Computed values

Q: What does PET-OMAD-S (machine-learned potential) give for Cu2ZnSiSSe3 in P1?
A: The mean atomic volume is 19.9 Å³ per atom.